InYSe$_3$ (R3c, rhombohedral), neutral yttrium monovacancy, 30 atoms per supercell | AM05 | net magnetic moment of the simulation cell (spin only) 1 Bohr magnetons | maximum spin magnetic moment on a single atom 0.415 Bohr magnetons
KAsS$_3$ (P1, triclinic), chlorine-on-sulfur substitution (2-fold site), 1/18 substitution | r²SCAN+D3(BJ) | net magnetic moment of the simulation cell (spin only) 1 Bohr magnetons | maximum spin magnetic moment on a single atom 0.373 Bohr magnetons
ZrCl$_2$I$_2$ (P2/c, monoclinic), neutral copper in an interstitial position, 30 atoms per supercell | HSEsol (remark: doubtful) | net magnetic moment of the simulation cell (spin only) 1 Bohr magnetons
SrTi2O5 (C2), neutral Ti vacancy (site 1 of 3), 48-atom cell | r²SCAN | net magnetic moment of the simulation cell (spin only) 2 Bohr magnetons | maximum spin magnetic moment on a single atom 0.664 Bohr magnetons
ZnMgSiO$_4$ (C2/m, monoclinic), neutral silicon monovacancy, 28 atoms per supercell | rMS-RPBEl | net magnetic moment of the simulation cell (spin only) 4 Bohr magnetons | maximum spin magnetic moment on a single atom 0.721 Bohr magnetons
CuC$_4$N$_2$H$_4$Cl$_2$, cadmium-on-copper substitution in a sheet, 1/4 substitution | r²SCAN+D3(BJ)-ATM | net magnetic moment of the simulation cell (spin only) 3 Bohr magnetons | maximum spin magnetic moment on a single atom 0.622 Bohr magnetons
GaIn$_2$N$_3$ (R3, rhombohedral), neutral gallium monovacancy (site 2 of 2), 24 atoms per supercell | vdW-DF-cx (remark: doubtful: the moment doesn't fit the electron count, so bands are partly filled on this k-mesh) | net magnetic moment of the simulation cell (spin only) 2.75 Bohr magnetons | maximum spin magnetic moment on a single atom 0.736 Bohr magnetons
SnKSb (P6$_3$mc, hexagonal), neutral antimony self-interstitial, 24 atoms per supercell | r²SCAN (remark: doubtful: the moment doesn't fit the electron count, so bands are partly filled on this k-mesh) | net magnetic moment of the simulation cell (spin only) 0.544 Bohr magnetons | maximum spin magnetic moment on a single atom 0.105 Bohr magnetons
CaTl2HgF6 (P1), neutral F vacancy (site 5 of 6), 30-atom cell | GGA-PBEsol | net magnetic moment of the simulation cell (spin only) 1 Bohr magnetons | maximum spin magnetic moment on a single atom 0.236 Bohr magnetons
Al$_2$FeLiO$_6$ (C2/m, monoclinic), cobalt-on-iron substitution, 1/5 substitution | DSH (remark: not the ground state) | net magnetic moment of the simulation cell (spin only) 14 Bohr magnetons | maximum spin magnetic moment on a single atom 3.680 Bohr magnetons
KCaCl3 (Cmcm), neutral Ca vacancy, 30-atom cell | HSE | net magnetic moment of the simulation cell (spin only) 2 Bohr magnetons
scheelite-type scandium orthovanadate, titanium-on-vanadium substitution, 1/8 substitution | r²SCAN+rVV10 | net magnetic moment of the simulation cell (spin only) 0.981 Bohr magnetons | maximum spin magnetic moment on a single atom 0.113 Bohr magnetons